Calculated properties

- AgPdSc2 (space group P4/mmm, no. 123): DFT-r2SCAN computed bandgap energy 0.0 eV